1. Pt2Pd2Ni5 [C2/m], (1 0 0) face, d_slab = 5.2 Å: N12 work function 4.4 eV
2. Mg3RhCu2, (110) film, about 9 Å thick, with Ag for the outermost Mg: DFT-HSE06 work function 4.5 eV
3. Sc2Zr3Ni2 [C2/m], (1 1 0) face, d_slab = 9.3 Å: HISS work function 3.7 eV
4. TaMo6 [I4/mmm], (1 0 0) face, d_slab = 7.9 Å: DFT-r2SCAN work function 3.9 eV
5. Sr3YZn4 [P4/mmm], (1 1 0) face, d_slab = 5.3 Å: DFT-HSE06 work function 2.8 eV
6. Co2Pt2Ni3 [R-3m], (11-20) face, d_slab = 3.9 Å: DFT-r2SCAN work function 4.8 eV
7. LaPdGa [P-62m], (10-10) face, d_slab = 18.6 Å: DFT-PBEsol work function 2.6 eV
8. Pd4AuIn [C2/m], (1 0 0) face, d_slab = 12.6 Å: HISS (remark: doubtful) work function 4.6 eV
9. SrPd2Sb2 [P4/nmm], (100) surface, 13.9 Å film: DFT-HSE06 work function 4.1 eV
10. ZrMnGe, (001)-oriented film, ≈14-Å-thick layer with the outermost Zr substituted by Ta, indices in the ordered crystal's lattice basis: HSEsol (remark: doubtful) work function 4.0 eV
11. V6W5Mo [Immm], (0 0 1) face, d_slab = 12.9 Å: DFT-PBEsol work function 4.9 eV
12. LiBa2RuO6 [Fm-3m], (1 1 0) face, d_slab = 8.5 Å: r²SCAN+D3(BJ)-ATM work function 5.1 eV
13. PtAuAg2 [P-6m2], (11-20) surface, 4.2 Å film: DFT (LDA) work function 4.9 eV
14. CaCu2Al2 [P4/nmm], (1 0 0) face, d_slab = 8.3 Å: r²SCAN+rVV10 work function 4.0 eV
15. Sr2MgSn [Fm-3m], (1 1 0) face, d_slab = 8.5 Å: rev-vdW-DF2 (remark: doubtful) work function 3.2 eV
16. MoMn2Al [P4/mmm], (1 1 0) face, d_slab = 8.3 Å: DFT-PBEsol work function 4.8 eV